PtCo3Mo3 in R3m (at 8 GPa) was studied in DFT-r2SCAN, where its net magnetic moment μ equals 0.66 μ_B/atom.

CoTi3S6 in R3 (R3 order with 45% unlike pairs) was studied in DFT-HSE06 (remark: doubtful), where its net magnetic moment μ equals 0.17 μ_B/atom. Measurements on CoTi3S6 (phase not stated) find a saturation moment per atom of 0.05 μB (saturation moment, per intercalated metal atom).

Li2MoS4 in Fd-3m was studied in DFT-PBEsol (remark: doubtful), where its ε_s equals 18.5.

Within DFT-HSE06, CrSbF6 in R-3 (remark: doubtful: it relaxed to a cell whose proportions differ from the given one's by over 8%) is found to have an average volume per atom of 16.2 A^3/atom.

Within DFT-r2SCAN, GaZnAgPd in F-43m is found to have a formation energy from the elements of -0.28 eV per atom.

MgCdCu3Sn in P63mc (on the lattice of MgCdCu3Ga) was studied in PET-OMAD-S (machine-learned potential), where its bulk modulus equals 152 GPa.

Y2C3N6 in C2/m (-2.4% biaxial strain in the (001) plane) was studied in SCAN (remark: doubtful), where its hole effective mass m_h* harmonically averaged over directions equals 1.559 m_0.

Within HISS, a 2D form of NpSO5 (+2.4% biaxial strain in its plane) is found to have a net magnetic moment μ of 0.14 μ_B/atom.

Within LDA (VWN), D022 Al3Nb (+2% biaxial strain in the (110) plane, other dimensions held) is found to have a calculated bandgap energy of 0.00 eV. When unstrained Al3Nb (tI8 (Al3Ti type), I4/mmm) is measured, the band gap is 0 eV (a metal, no gap).

BiS in C2/m was studied in rVV10, where its calculated bandgap energy equals 0.00 eV.

Within r²SCAN+SOC, SnAg4La5 in P4/mmm (+3.38% shear strain between [110] and [001]) is found to have an electronic density of states near the Fermi level (within about 0.2 eV) of 0.892 states/eV per atom.

cubic perovskite BaNbO3 in Pm-3m (+1% biaxial strain in the (111) plane, other dimensions held) was studied in DFT-r2SCAN, where its calculated bandgap energy equals 0.00 eV.